Simulation summary

When the (010) surface of Pt2S2SeTe (Cm) (3.8 Å film) is calculated with DFT (LDA), the electron affinity χ is 4.59 eV.
When an antimony substitutional on carbon in 3C-CSi (F-43m) (1 in 27) is calculated with DFT (LDA) (remark: doubtful), the net spin magnetic moment per cell is 0.002 μB and the highest spin moment of any atom is 0.000 μB.
We ran PET-MAD-S 1.6 (machine-learned potential) on orthorhombic ordered ZnS0.5Se0.5 (Pmc21) and found that its volume is 21.2 Å3/atom.
We ran DFT (LDA) on a (100) slab of orthorhombic CoRh (Pmmn) (9.1 Å film) and found that its near-Fermi-level density of states (DOS, window half-width ≈ 0.2 eV) is 1.732 states/eV per atom, its spin polarization near EF is -12.32 % and its highest spin moment of any atom is 1.712 μB.
We ran DFT (LDA) on a (001) slab of cubic Si (Ia-3) (13.3 Å film, hydrogen-capped) and found that its electron affinity χ is 4.13 eV.
We ran DFT-PBE on LiCrRu2 (Fm-3m) and found that its near-Fermi-level density of states (DOS, window half-width ≈ 0.2 eV) is 0.820 states/eV per atom and its avg. Fermi velocity vF is 3.454 10⁵ m/s.
When monoclinic S2Sb4SeTe3 (Cm) is calculated with DFT-PBEsol, the E_f is 0.04 eV atom⁻¹.
When the (10-10) surface of lonsdaleite (C) (P63/mmc) (10.8 Å film, hydrogen-capped) is calculated with PBE+D3(BJ), the ionization energy is 2.95 eV.
We ran DFT-PBEsol on the (001) surface of Ti2NbN3 (Immm) (13.6 Å film) and found that its E_vac − EF is 3.50 eV.
In the lab, O2Ti (rutile, P42/mnm) shows a mean surface energy of 2.2 J/m² (anhydrous surface). When a (001) slab of orthorhombic O2Ti (Pnma) (4.5 Å film) is calculated with Buckingham (force field), the surface energy per unit area is 0.73 J m-2.
We ran DFT-PBE on a silicon substitutional on indium in tetragonal CdIn2O4 (I41/amd) (1 in 8) and found that its unit-cell parameter a is 6.528 Å, its lattice parameter c is 9.214 Å, its average distance from the dopant site to its 6 nearest neighbors is 1.871 Å and its atomic volume change ΔΩ/Ω0 is -3.358 %.
We ran DFT (LDA) on the (11-20) surface of CdZnSe2 (P3m1) (6.3 Å film) and found that its electron affinity χ is 3.98 eV.